Simulation summary

| Crystal | Case | Method | Remark | Result |
|---|---|---|---|---|
| a-InGaZnO₄ | O atom (bonded to 2 In, 1 Ga and 1 Zn; 3.23 Å from the defect) at an O vacancy holding two H (charge +2; as one H on metal and a hydroxyl; the missing O was bonded to 1 In and 2 Ga; nearest metals Ga at 1.9 Å, Ga at 2.1 Å, In at 2.3 Å, Zn at 2.9 Å and Zn at 3.1 Å) | LAK on r2SCAN geometries | such values missed their lab check; a learned potential made the glass; includes a lasting rearrangement of the glass | oxygen-17 quadrupolar coupling C_Q 4.92 MHz |
| amorphous oxide with a metal composition of In:Ga:Zn = 10:1:1 | O atom (bonded to 3 In and 1 Zn; 3.79 Å from the defect) at an O vacancy holding two H (charge +2; as one H on metal and a hydroxyl; the missing O was bonded to 4 In; nearest metals In at 2.1 Å, In at 2.2 Å, In at 2.3 Å, In at 2.3 Å and In at 3.4 Å) | r2SCAN | such values missed their lab check; a learned potential made the glass | oxygen-17 quadrupolar coupling C_Q -2.15 MHz; electric field gradient asymmetry parameter 0.82 |
| amorphous oxide with a metal composition of In:Ga:Zn = 1:3:2 | O atom (bonded to 1 In, 2 Ga and 1 Zn; 3.02 Å from the defect) at an O vacancy (charge +2; the missing O was bonded to 1 In and 2 Ga; nearest metals Ga at 2.2 Å, In at 2.6 Å, Ga at 3.0 Å, Zn at 3.4 Å and In at 3.5 Å) | r2SCAN | such values missed their lab check; a learned potential made the glass; includes a lasting rearrangement of the glass | oxygen-17 quadrupolar coupling C_Q -2.76 MHz; electric field gradient asymmetry parameter 0.74 |
| a-InZnO (In:Zn = 1:5) | O atom (bonded to 1 In and 3 Zn; 2.83 Å from the defect) at an O vacancy (charge +2; the missing O was bonded to 4 Zn; nearest metals Zn at 1.7 Å, Zn at 2.1 Å, Zn at 2.9 Å, Zn at 2.9 Å and Zn at 3.0 Å) | HSE06 on r2SCAN geometries | such values missed their lab check; a learned potential made the glass | oxygen-17 quadrupolar coupling C_Q 4.14 MHz |
| a-InZnO (In:Zn = 1:3) | O atom (bonded to 2 In and 2 Zn at 1.90 to 2.22 Å), melt-quench model no. 1, without defects | HSE06 on r2SCAN geometries | such values missed their lab check; a learned potential made the glass | oxygen-17 quadrupolar coupling C_Q 1.21 MHz |
| a-InZnO (In:Zn = 1:1) | O atom (bonded to 2 In and 2 Zn; 2.93 Å from the defect) at interstitial H (charge -1; as H on metal; nearest metals Zn at 1.7 Å, Zn at 1.8 Å, In at 2.8 Å, Zn at 2.9 Å and Zn at 3.1 Å) | LAK on r2SCAN geometries | such values missed their lab check; a learned potential made the glass; usually not the lowest form at this charge | oxygen-17 quadrupolar coupling C_Q -1.93 MHz |
| amorphous oxide with a metal composition of In:Ga:Zn = 5:1:3 | O atom (bonded to 2 In and 1 Ga; 2.66 Å from the defect) at an O vacancy holding one H (charge +1; as H on metal; the missing O was bonded to 3 In and 1 Ga; nearest metals Ga at 1.8 Å, In at 2.2 Å, In at 2.3 Å, In at 2.3 Å and In at 3.4 Å) | HSE06 on r2SCAN geometries | such values missed their lab check; a learned potential made the glass | oxygen-17 quadrupolar coupling C_Q 3.82 MHz |
| amorphous oxide with a metal composition of In:Ga:Zn = 3:1:2 | O atom (bonded to 1 In, 1 Ga and 2 Zn; 2.71 Å from the defect) at an O vacancy holding one H (charge +1; as H on metal; the missing O was bonded to 3 In; nearest metals In at 2.1 Å, In at 2.2 Å, In at 2.6 Å, Zn at 3.3 Å and Zn at 3.5 Å) | r2SCAN | such values missed their lab check; a learned potential made the glass; the sign means little, as η is near 1 | oxygen-17 quadrupolar coupling C_Q -3.77 MHz; electric field gradient asymmetry parameter 0.95 |
| amorphous oxide with a metal composition of In:Ga:Zn = 3:1:1 | O atom (bonded to 2 In, 1 Ga and 1 Zn at 1.88 to 2.28 Å) (the higher in coupling of 2 such), melt-quench model no. 2, without defects | LAK on r2SCAN geometries | such values missed their lab check; a learned potential made the glass | oxygen-17 quadrupolar coupling C_Q 2.77 MHz |
| a-In₂O₃ | O atom (bonded to 3 In; to 4 In without the defect; 3.66 Å from the defect) at interstitial H (charge +1; as a hydroxyl; nearest metals In at 2.5 Å, In at 2.6 Å, In at 2.7 Å, In at 2.7 Å and In at 2.7 Å) | r2SCAN | such values missed their lab check; a learned potential made the glass | oxygen-17 quadrupolar coupling C_Q 5.39 MHz; electric field gradient asymmetry parameter 0.66 |
| a-Ga₂O₃ | O atom (bonded to 3 Ga; 3.12 Å from the defect) at an O vacancy holding one H (charge +1; as H on metal; the missing O was bonded to 4 Ga; nearest metals Ga at 1.8 Å, Ga at 2.1 Å, Ga at 2.2 Å, Ga at 2.3 Å and Ga at 3.4 Å) | r2SCAN | such values missed their lab check; a learned potential made the glass | oxygen-17 quadrupolar coupling C_Q 5.08 MHz; electric field gradient asymmetry parameter 0.12 |
| amorphous In-Ga-Zn oxide (In:Ga:Zn = 2:1:1) | O atom (bonded to 2 In and 2 Zn at 2.08 to 2.22 Å), defect-free, quenched sample 2 | r2SCAN | such values missed their lab check; a learned potential made the glass | oxygen-17 quadrupolar coupling C_Q 2.06 MHz; electric field gradient asymmetry parameter 0.25 |
| amorphous oxide with a metal composition of In:Ga:Zn = 1:1:2 | O atom (bonded to 1 In, 1 Ga and 2 Zn; to 1 Ga and 2 Zn without the defect; 3.09 Å from the defect) at an O vacancy holding one H (charge +1; as H on metal; the missing O was bonded to 1 In and 2 Zn; nearest metals Zn at 1.8 Å, In at 2.0 Å, Zn at 2.8 Å, Zn at 2.9 Å and Zn at 3.0 Å) | r2SCAN | such values missed their lab check; a learned potential made the glass | oxygen-17 quadrupolar coupling C_Q 2.87 MHz; electric field gradient asymmetry parameter 0.61 |
| amorphous In-Ga oxide (In:Ga = 1:1) | O atom (bonded to 3 In and 1 Ga; to 2 In and 1 Ga without the defect; 3.51 Å from the defect) at interstitial H (charge +1; as a hydroxyl; nearest metals Ga at 2.4 Å, In at 2.7 Å, Ga at 2.8 Å, In at 2.9 Å and In at 3.1 Å) | HSE06 on r2SCAN geometries | such values missed their lab check; a learned potential made the glass; includes a lasting rearrangement of the glass | oxygen-17 quadrupolar coupling C_Q 2.74 MHz |
| amorphous oxide with a metal composition of In:Ga:Zn = 2:1:2 | O atom (bonded to 1 In, 1 Ga and 2 Zn; 3.54 Å from the defect) at interstitial H (charge -1; as H on metal; nearest metals Zn at 1.8 Å, In at 1.9 Å, Zn at 2.4 Å, In at 3.3 Å and Zn at 3.4 Å) | LAK on r2SCAN geometries | such values missed their lab check; a learned potential made the glass; usually not the lowest form at this charge | oxygen-17 quadrupolar coupling C_Q -2.01 MHz |
| amorphous oxide with a metal composition of In:Ga:Zn = 3:2:1 | O atom (bonded to 2 In, 1 Ga and 1 Zn; 3.26 Å from the defect) at an O vacancy holding one H (charge +1; as H on metal; the missing O was bonded to 3 In and 1 Ga; nearest metals Ga at 2.1 Å, In at 2.2 Å, In at 2.3 Å, In at 2.6 Å and Zn at 3.6 Å) | HSE06 on r2SCAN geometries | such values missed their lab check; a learned potential made the glass | oxygen-17 quadrupolar coupling C_Q -3.92 MHz |